G0W0@r2SCAN predicts that orthorhombic Ta2S (space group Pbcm) has a G0W0 electron lifetime at 2 eV of 7.0 fs, a G0W0 electron inelastic mean free path at 2 eV of 1.4 nm, a G0W0 electron inelastic mean free path at 5 eV of 0.3 nm, a quasihole lifetime at 2 eV from one-shot GW of 8.3 fs and a hole λ_inel (2 eV, G₀W₀) of 1.2 nm.

G0W0@r2SCAN predicts that Pd3Ag (space group Cmmm) has a G0W0 electron lifetime at 2 eV of 8.5 fs, a G0W0 electron inelastic mean free path at 2 eV of 10.9 nm, a G0W0 electron inelastic mean free path at 5 eV of 3.1 nm, a quasihole lifetime at 2 eV from one-shot GW of 1.7 fs and a hole λ_inel (2 eV, G₀W₀) of 0.5 nm.

G0W0@r2SCAN gives V4AlC3 MAX phase (space group P63/mmc) a G0W0 electron lifetime at 2 eV of 3.3 fs, a G0W0 electron inelastic mean free path at 2 eV of 0.6 nm, a G0W0 electron inelastic mean free path at 5 eV of 0.4 nm, a quasihole lifetime at 2 eV from one-shot GW of 8.0 fs and a hole λ_inel (2 eV, G₀W₀) of 2.4 nm.

G0W0@r2SCAN gives Ge2Se3 (space group R-3m) a G0W0 electron lifetime at 2 eV of 16.3 fs, a G0W0 electron inelastic mean free path at 2 eV of 7.2 nm, a G0W0 electron inelastic mean free path at 5 eV of 1.3 nm, a quasihole lifetime at 2 eV from one-shot GW of 6.6 fs and a hole λ_inel (2 eV, G₀W₀) of 3.13 nm.

G0W0@r2SCAN gives D0a TiCu3 a G0W0 electron lifetime at 2 eV of 2.75 fs, a G0W0 electron inelastic mean free path at 2 eV of 0.8 nm, a G0W0 electron inelastic mean free path at 5 eV of 0.7 nm, a quasihole lifetime at 2 eV from one-shot GW of 9.5 fs and a hole λ_inel (2 eV, G₀W₀) of 2.0 nm.

G0W0@r2SCAN predicts that tetragonal SrInBi (space group P4/nmm) (start: r²SCAN) has a G0W0 electron lifetime at 2 eV of 7.0 fs, a G0W0 electron inelastic mean free path at 2 eV of 5.7 nm, a quasihole lifetime at 2 eV from one-shot GW of 1.2 fs, a hole λ_inel (2 eV, G₀W₀) of 0.5 nm and a G0W0 electron inelastic mean free path at 5 eV of 1.5 nm.

G0W0@r2SCAN predicts that trigonal Sc2Rh3In (space group P-3m1) has a G0W0 electron lifetime at 2 eV of 10.8 fs, a G0W0 electron inelastic mean free path at 2 eV of 1.9 nm, a G0W0 electron inelastic mean free path at 5 eV of 0.8 nm, a quasihole lifetime at 2 eV from one-shot GW of 14.0 fs and a hole λ_inel (2 eV, G₀W₀) of 2.6 nm.

G0W0@r2SCAN gives tetragonal Hf3Te2 (space group I4/mmm) a G0W0 electron lifetime at 2 eV of 4.9 fs, a G0W0 electron inelastic mean free path at 2 eV of 1.91 nm, a G0W0 electron inelastic mean free path at 5 eV of 0.6 nm, a quasihole lifetime at 2 eV from one-shot GW of 3.6 fs and a hole λ_inel (2 eV, G₀W₀) of 1.0 nm.

G0W0@r2SCAN gives Ti2CAs (space group P63/mmc) a G0W0 electron lifetime at 2 eV of 6.3 fs, a G0W0 electron inelastic mean free path at 2 eV of 1.9 nm, a G0W0 electron inelastic mean free path at 5 eV of 0.4 nm, a quasihole lifetime at 2 eV from one-shot GW of 7.1 fs and a hole λ_inel (2 eV, G₀W₀) of 3.7 nm.

G0W0@r2SCAN gives orthorhombic Sr2Si3 (space group Cmcm) a G0W0 electron lifetime at 2 eV of 4.2 fs, a G0W0 electron inelastic mean free path at 2 eV of 2.5 nm, a G0W0 electron inelastic mean free path at 5 eV of 0.76 nm, a quasihole lifetime at 2 eV from one-shot GW of 5.7 fs and a hole λ_inel (2 eV, G₀W₀) of 1.6 nm.

G0W0@r2SCAN predicts that monoclinic KTa2Se4 (space group Pm) (start: r²SCAN) has a G0W0 electron lifetime at 2 eV of 2.9 fs, a G0W0 electron inelastic mean free path at 2 eV of 1.3 nm, a quasihole lifetime at 2 eV from one-shot GW of 3.7 fs, a hole λ_inel (2 eV, G₀W₀) of 1.12 nm and a G0W0 electron inelastic mean free path at 5 eV of 0.6 nm.

G0W0@r2SCAN gives orthorhombic BaCu (space group Cmcm) (start: r²SCAN) a G0W0 electron lifetime at 2 eV of 2.44 fs, a G0W0 electron inelastic mean free path at 2 eV of 1.0 nm, a quasihole lifetime at 2 eV from one-shot GW of 9.9 fs, a hole λ_inel (2 eV, G₀W₀) of 1.9 nm and a G0W0 electron inelastic mean free path at 5 eV of 0.5 nm.

G0W0@r2SCAN predicts that orthorhombic Mg2Ir2Ge (space group Immm) has a G0W0 electron lifetime at 2 eV of 6.4 fs, a G0W0 electron inelastic mean free path at 2 eV of 4.9 nm, a G0W0 electron inelastic mean free path at 5 eV of 1.9 nm, a quasihole lifetime at 2 eV from one-shot GW of 6.3 fs and a hole λ_inel (2 eV, G₀W₀) of 2.0 nm.

G0W0@r2SCAN gives cubic MgTi3N4 (space group Pm-3m) a G0W0 electron lifetime at 2 eV of 3.0 fs, a G0W0 electron inelastic mean free path at 2 eV of 0.63 nm, a G0W0 electron inelastic mean free path at 5 eV of 0.5 nm, a quasihole lifetime at 2 eV from one-shot GW of 9.2 fs and a hole λ_inel (2 eV, G₀W₀) of 3.7 nm.

G0W0@r2SCAN gives monoclinic Na6Tl3In (space group P21/m) a G0W0 electron lifetime at 2 eV of 4.7 fs, a G0W0 electron inelastic mean free path at 2 eV of 2.5 nm, a G0W0 electron inelastic mean free path at 5 eV of 0.76 nm, a quasihole lifetime at 2 eV from one-shot GW of 2.2 fs and a hole λ_inel (2 eV, G₀W₀) of 0.7 nm.

G0W0@r2SCAN predicts that rhombohedral Hf3NbC4 (space group R-3m) has a G0W0 electron lifetime at 2 eV of 9.7 fs, a G0W0 electron inelastic mean free path at 2 eV of 5.3 nm, a G0W0 electron inelastic mean free path at 5 eV of 1.89 nm, a quasihole lifetime at 2 eV from one-shot GW of 15.5 fs and a hole λ_inel (2 eV, G₀W₀) of 8.9 nm.

G0W0@r2SCAN gives MAX-phase Sc2GaC a G0W0 electron lifetime at 2 eV of 6.9 fs, a G0W0 electron inelastic mean free path at 2 eV of 3.29 nm, a G0W0 electron inelastic mean free path at 5 eV of 0.5 nm, a quasihole lifetime at 2 eV from one-shot GW of 4.4 fs and a hole λ_inel (2 eV, G₀W₀) of 1.2 nm.

G0W0@r2SCAN gives rhombohedral TaBe3 (space group R-3m) a G0W0 electron lifetime at 2 eV of 10.8 fs, a G0W0 electron inelastic mean free path at 2 eV of 5.6 nm, a G0W0 electron inelastic mean free path at 5 eV of 0.9 nm, a quasihole lifetime at 2 eV from one-shot GW of 5.7 fs and a hole λ_inel (2 eV, G₀W₀) of 2.0 nm.

G0W0@r2SCAN gives Mo5SiB2 (space group I4/mcm) a G0W0 electron lifetime at 2 eV of 5.9 fs, a G0W0 electron inelastic mean free path at 2 eV of 1.4 nm, a G0W0 electron inelastic mean free path at 5 eV of 0.6 nm, a quasihole lifetime at 2 eV from one-shot GW of 10.9 fs and a hole λ_inel (2 eV, G₀W₀) of 2.9 nm.

G0W0@r2SCAN gives ScNb3C4 (space group Cmmm) a G0W0 electron lifetime at 2 eV of 8.5 fs, a G0W0 electron inelastic mean free path at 2 eV of 3.9 nm, a G0W0 electron inelastic mean free path at 5 eV of 1.3 nm, a quasihole lifetime at 2 eV from one-shot GW of 12.8 fs and a hole λ_inel (2 eV, G₀W₀) of 7.7 nm.

G0W0@r2SCAN gives cubic ZrGe (space group Pm-3m) a G0W0 electron lifetime at 2 eV of 3.9 fs, a G0W0 electron inelastic mean free path at 2 eV of 2.2 nm, a G0W0 electron inelastic mean free path at 5 eV of 0.7 nm, a quasihole lifetime at 2 eV from one-shot GW of 3.4 fs and a hole λ_inel (2 eV, G₀W₀) of 2.3 nm.

G0W0@r2SCAN predicts that orthorhombic Zr2S (space group Pnnm) has a G0W0 electron lifetime at 2 eV of 6.9 fs, a G0W0 electron inelastic mean free path at 2 eV of 1.8 nm, a G0W0 electron inelastic mean free path at 5 eV of 0.3 nm, a quasihole lifetime at 2 eV from one-shot GW of 3.1 fs and a hole λ_inel (2 eV, G₀W₀) of 0.5 nm.

G0W0@r2SCAN predicts that monoclinic Y6As5 (space group C2/m) has a G0W0 electron lifetime at 2 eV of 5.5 fs, a G0W0 electron inelastic mean free path at 2 eV of 1.8 nm, a G0W0 electron inelastic mean free path at 5 eV of 0.6 nm, a quasihole lifetime at 2 eV from one-shot GW of 12.2 fs and a hole λ_inel (2 eV, G₀W₀) of 2.9 nm.

G0W0@r2SCAN predicts that rhombohedral Pt3Te2 (space group R32) has a G0W0 electron lifetime at 2 eV of 10.1 fs, a G0W0 electron inelastic mean free path at 2 eV of 4.8 nm, a G0W0 electron inelastic mean free path at 5 eV of 1.41 nm, a quasihole lifetime at 2 eV from one-shot GW of 11.0 fs and a hole λ_inel (2 eV, G₀W₀) of 2.4 nm.

G0W0@r2SCAN predicts that tetragonal Y5BeS4 (space group I4/m) has a G0W0 electron lifetime at 2 eV of 5.7 fs, a G0W0 electron inelastic mean free path at 2 eV of 3.2 nm and a G0W0 electron inelastic mean free path at 5 eV of 0.6 nm.

G0W0@r2SCAN predicts that Sc5BS4 (space group I4/m) has a G0W0 electron lifetime at 2 eV of 4.1 fs, a G0W0 electron inelastic mean free path at 2 eV of 0.9 nm, a G0W0 electron inelastic mean free path at 5 eV of 0.3 nm, a quasihole lifetime at 2 eV from one-shot GW of 5.1 fs and a hole λ_inel (2 eV, G₀W₀) of 0.64 nm.

G0W0@r2SCAN gives tetragonal Ni4Zn3Ge (space group I4/mmm) a G0W0 electron lifetime at 2 eV of 7.5 fs, a G0W0 electron inelastic mean free path at 2 eV of 6.8 nm, a G0W0 electron inelastic mean free path at 5 eV of 2.48 nm, a quasihole lifetime at 2 eV from one-shot GW of 4.0 fs and a hole λ_inel (2 eV, G₀W₀) of 0.5 nm.

G0W0@r2SCAN predicts that hexagonal LuCuIn (space group P-62m) has a G0W0 electron lifetime at 2 eV of 7.7 fs, a G0W0 electron inelastic mean free path at 2 eV of 2.29 nm, a G0W0 electron inelastic mean free path at 5 eV of 0.6 nm, a quasihole lifetime at 2 eV from one-shot GW of 5.9 fs and a hole λ_inel (2 eV, G₀W₀) of 3.4 nm.

G0W0@r2SCAN gives orthorhombic MoPt3 (space group Pmmn) a G0W0 electron lifetime at 2 eV of 3.6 fs, a G0W0 electron inelastic mean free path at 2 eV of 2.3 nm, a G0W0 electron inelastic mean free path at 5 eV of 1.7 nm, a quasihole lifetime at 2 eV from one-shot GW of 6.4 fs and a hole λ_inel (2 eV, G₀W₀) of 1.8 nm.

G0W0@r2SCAN gives L12 TiIr3 (space group Pm-3m) a G0W0 electron lifetime at 2 eV of 17.1 fs, a G0W0 electron inelastic mean free path at 2 eV of 5.0 nm, a G0W0 electron inelastic mean free path at 5 eV of 1.3 nm, a quasihole lifetime at 2 eV from one-shot GW of 5.6 fs and a hole λ_inel (2 eV, G₀W₀) of 2.1 nm.

G0W0@r2SCAN predicts that tetragonal In4Se (space group I4/m) has a G0W0 electron lifetime at 2 eV of 9.2 fs, a G0W0 electron inelastic mean free path at 2 eV of 8.5 nm, a G0W0 electron inelastic mean free path at 5 eV of 1.8 nm, a quasihole lifetime at 2 eV from one-shot GW of 13.4 fs and a hole λ_inel (2 eV, G₀W₀) of 8.7 nm.

G0W0@r2SCAN predicts that tetragonal Cr5Si3 has a G0W0 electron lifetime at 2 eV of 4.0 fs, a G0W0 electron inelastic mean free path at 2 eV of 0.4 nm, a G0W0 electron inelastic mean free path at 5 eV of 0.4 nm, a quasihole lifetime at 2 eV from one-shot GW of 5.1 fs and a hole λ_inel (2 eV, G₀W₀) of 0.5 nm.